Computed values

CdTiO2Se in No. 123 was studied in DFT-PBEsol, where its formation energy per atom equals -1.65 eV atom⁻¹. Within WC, Zr2PdNi in No. 123 is found to have a formation energy per atom of -0.49 eV atom⁻¹. Within DFT (r2SCAN), Ta3WC4 in No. 15 is found to have a formation energy per atom of -0.49 eV atom⁻¹. Within PET-OMat-S+D3(BJ) (machine-learned potential), ordered Zn0.5Cd0.5In2Se4 in No. 5 is found to have a formation energy per atom of -0.55 eV atom⁻¹. Within DFT-PBE, WMoS4 in Cc (remark: doubtful: it includes the strain energy of another functional's geometry) is found to have a formation energy per atom of -0.85 eV atom⁻¹. IrCoSi4 in R-3m was studied in RPBE (remark: doubtful: it includes the strain energy of another functional's geometry), where its formation energy per atom equals -0.37 eV atom⁻¹. Cd2PtZn in No. 123 was studied in SevenNet-l3i5 (machine-learned potential), where its formation energy per atom equals -0.18 eV atom⁻¹. ordered ScIn0.5Al0.5O3 in No. 187 was studied in SevenNet-l3i5+D3(BJ) (machine-learned potential), where its formation energy per atom equals -2.88 eV atom⁻¹. Within PET-OMat-S (machine-learned potential), Hf2ZrNiSi4 in Pm is found to have a formation energy per atom of -0.58 eV atom⁻¹. Sr2BiNbO6 in No. 123 was studied in DFT-PBE, where its formation energy per atom equals -2.25 eV atom⁻¹. Within DFT-PBE, ordered InAl0.5Ga0.5S3 in No. 146 is found to have a formation energy per atom of -0.62 eV atom⁻¹. Within PBE+D3(BJ), HfCl4 in No. 15 is found to have a formation energy per atom of -1.95 eV atom⁻¹. In the lab, HfCl4 (P2/c) shows a formation enthalpy of -237 kcal/mol (298 K). Na2FeSnO4 in No. 31 was studied in PBE+U, where its formation energy per atom equals -1.83 eV atom⁻¹. Within DFT-PBE, LiFeNbO4 in No. 74 (spin-polarized, FM) is found to have a formation energy per atom of -2.06 eV atom⁻¹. Within r²SCAN+D3(BJ), ZrSe2 in No. 137 is found to have a formation energy per atom of -1.30 eV atom⁻¹. Within vdW-DF-C09, WZrSe4 in No. 156 is found to have a formation energy per atom of -0.78 eV atom⁻¹. Within DFT (LDA), Ca2BiVO6 in No. 87 (remark: doubtful: it includes the strain energy of another functional's geometry) is found to have a formation energy per atom of -2.44 eV atom⁻¹. Ir2Co3Si10 in No. 166 was studied in DFT (r2SCAN), where its formation energy per atom equals -0.44 eV atom⁻¹. Hf2Mo2C3N in No. 160 was studied in PET-MAD-S 1.6 (machine-learned potential), where its formation energy per atom equals -0.72 eV atom⁻¹. YTl2GaSe4 in No. 10 was studied in PET-OMat-S (machine-learned potential), where its formation energy per atom equals -0.86 eV atom⁻¹. TiSSe in No. 156 was studied in DFT (LDA), where its formation energy per atom equals -1.35 eV atom⁻¹. TiGe in No. 119 was studied in SevenNet-0 (machine-learned potential), where its formation energy per atom equals -0.35 eV atom⁻¹. Within DFT-PBE, SrCaPbTiO6 in No. 82 (remark: doubtful: it includes the strain energy of another functional's geometry) is found to have a formation energy per atom of -2.38 eV atom⁻¹. Within DFT (LDA), ordered In0.25Ga0.75Te in No. 156 is found to have a formation energy per atom of -0.29 eV atom⁻¹. NaCl-type LaP was studied in DFT-PBEsol, where its formation energy per atom equals -1.56 eV atom⁻¹. In the lab, it shows a formation enthalpy of -72.2 kcal/mol (NaCl type). TiTaTe4 in No. 164 was studied in rev-vdW-DF2, where its formation energy per atom equals -0.51 eV atom⁻¹. Within DFT-PBE, Ni2SiGe in Pmc21 is found to have a formation energy per atom of -0.39 eV atom⁻¹. GaAl5N6 in No. 146 was studied in SevenNet-l3i5 (machine-learned potential), where its formation energy per atom equals -1.30 eV atom⁻¹. Within r²SCAN+rVV10, InBP2 in No. 115 is found to have a formation energy per atom of -0.02 eV atom⁻¹. Within DFT-PBE, Au2Mn2AsSb in P4mm (remark: doubtful: it includes the strain energy of another functional's geometry) is found to have a formation energy per atom of 0.12 eV atom⁻¹. Within LAK, Y3LuO6 in No. 146 (remark: doubtful: it includes the strain energy of another functional's geometry) is found to have a formation energy per atom of -3.92 eV atom⁻¹. Within DFT-PBEsol, ZrTa3Si4 in No. 25 is found to have a formation energy per atom of -0.37 eV atom⁻¹.